Q: What does r2SCAN with independent particles and HSE06's gap, where absorption reaches 1 per μm give for triclinic Mg₇RuMo₁₆O₅₆ (space group No. 1) (gap: HSE06, wavelength: 589, thickness: 500) (remark: by direct transitions alone, 0.13 eV above the indirect gap)?
A: The photon energy at which the absorption coefficient reaches 1 μm⁻¹ is 2.45 eV.

Task: estimate the r2SCAN+rVV10 result for orthorhombic BaAg₂SiS₄ (space group No. 23).
Answer: enthalpy of formation -1.07 eV/atom

Task: estimate the DFT-r2SCAN result for 4H-strontium manganese trioxide.
Answer: largest local moment 2.39 μB, Js 0.00 T and energetic preference for ferromagnetism over the lowest-lying alternative ordering -104 meV per magnetic atom
When SrMnO3 (cubic, Pm-3m) is measured, the ordered moment is 2.6 μB (for Mn, 77 K).

Task: estimate the DFT-HSE06 result for cubic ordered In₀.₂₅Ga₀.₇₅Sb (space group No. 215).
Answer: computed band gap 0.53 eV
Experimentally, In0.25Ga0.75Sb (alloy, F-43m) has a band gap of 0.5 eV (polycrystal, 300 K, electrical and optical).